Formula  Space group  Case  Method  Remark  Result
monoclinic HfO2  P21/c  F on O's site next to Ti on Hf's site, charge 0, spin 1/2, on the O site with 3 Hf at a mean 2.08 Å, about C1 symmetry, nucleus: Ti with 6 O at 2.00 to 2.32 Å and 1 F at 2.21 Å, part of the defect and with the most spin  HSE06  not checked against measurements; the sign means little, as η is near 1  ⁴⁷Ti quadrupolar coupling constant -48.9 MHz; asymmetry parameter of the electric-field-gradient (EFG) tensor 0.95
rutile TiO2  -  Re_Ti center, charge 0, spin 3/2, about D2h symmetry, nucleus: Ti with 6 O at 1.93 to 1.99 Å, 3.57 Å from the atom with the most spin, mean of 4 alike  HSE06  not checked against measurements  ⁴⁷Ti quadrupolar coupling constant -15.6 MHz; asymmetry parameter of the electric-field-gradient (EFG) tensor 0.06
zircon-type HfSiO4  -  Si_Hf–Ti_Hf pair, charge -1, spin 1/2, about Cs symmetry, nucleus: Ti with 7 O at 1.97 to 2.21 Å, part of the defect and with the most spin  PBEsol on HSE06 geometries  not checked against measurements  ⁴⁷Ti quadrupolar coupling constant 41.1 MHz
HfZrO4  Pc  Ti on Hf's site next to Y on Zr's site, polar orthorhombic phase, Hf and Zr in alternate (001) planes, charge 0, spin 1/2, about C1 symmetry, nucleus: Ti with 7 O at 1.93 to 2.29 Å, part of the defect, 2.03 Å from the atom with the most spin  r2SCAN on HSE06 geometries  not checked against measurements; a lower, rearranged state exists  ⁴⁷Ti quadrupolar coupling constant 34.9 MHz
antiferrodistortive SrTiO3  -  Co_Ti center, charge 0, spin 1/2, about C1 symmetry, nucleus: Ti with 6 O at 1.89 to 2.04 Å, 3.89 Å from the atom with the most spin  PBEsol on HSE06 geometries  not checked against measurements; some of the distortion may be the host's own  ⁴⁷Ti quadrupolar coupling constant 7.53 MHz